Simulation summary

compound	space group	case	functional	remark	surface energy σ [J m⁻²]
NaBr2Cl(111)	Pnma	-	r2SCAN+rVV10	-	0.18
DyRhZn2	Fm-3m	(311) surface, another cut	GGA-PBEsol	perhaps lowered by a distortion	1.19
AgCsSe(110)	P4/nmm	-	r2SCAN+rVV10	-	0.34
BeNa2F4(010)	Ama2	terminated at a different atomic plane	r²SCAN	-	0.66
Cd3Au2(110)	Cmcm	-	r²SCAN	-	0.62
Zn3SbTe2(10-10)	P3m1	-	r2SCAN+rVV10	-	0.47
Mo3C2	R-3c	(11-20) surface	r²SCAN	-	2.86
CaIrO3	Pnma	(301) surface	r²SCAN	-	1.49
Sc2Nb2AlC3	P63/mmc	(0001) surface	GGA-PBEsol	-	1.48
Ir2P	Fm-3m	(210) surface	r²SCAN	-	2.14
NiCu4Al5	C2/m	(20-1) surface, no spin	r²SCAN	-	1.63
Bi2La4O3(112)	P42/nnm	-	r2SCAN+rVV10	-	0.82
YTaPt2Sn2	I-42d	(111) surface	r²SCAN	may be polar	1.77
MnIn2O4	Fd-3m	(100) surface	r2SCAN+U	may be polar	1.53
MnCo3	Cmmm	(110) surface	r²SCAN	-	2.60
Zn4Cu2Li3(01-11)	P-3m1	-	r²SCAN	-	1.02